Calculated properties

According to r2SCAN+rVV10, C14H20CoSi2 (space group P2_1) has a field gradient Vzz (Co) of -13.6 ×10²¹ V/m², a field gradient's asymmetry (Co) of 0.66, a quadrupole coupling size (Co) of 138 MHz and a highest NQR line (Co) of 28.2 MHz.
At the r2SCAN meta-GGA level, HfCuZn2 (space group Cmcm) shows a reflectance (450 nm) of 55 %, a reflectance (550 nm) of 55 %, a reflectance (633 nm) of 55 % and a reflectance (650 nm) of 56 %.